Calculated properties

In3Ru (#136) / vdW-DF-cx / theoretical minimum vertical band gap: 0.580 eV
SnSi4O9 (C2) / DD-RSH-CAM / theoretical minimum vertical band gap: 5.986 eV
α-As2Te3 (#12), +2% biaxial (001) strain at constant perpendicular cell length / r2SCAN+D3(BJ) / theoretical minimum vertical band gap: 0.599 eV [experimental value: unstrained As2Te3 (C2/m): band gap 1.0 eV (298 K)]
LuKCs2Cl6 (#225) / WC / theoretical minimum vertical band gap: 5.326 eV
ZnBeSe2 (#115), +2% uniaxial deformation along [001], cell otherwise fixed / LDA+SOC / theoretical minimum vertical band gap: 1.911 eV
SrO4Br2 (Ccce) / N12-SX / theoretical minimum vertical band gap: 3.792 eV
SrPtSe6 (P-1) / DFT-HSE06 / theoretical minimum vertical band gap: 1.459 eV
ZnSr2O2Br2 (#12) / HLE16 / theoretical minimum vertical band gap: 5.154 eV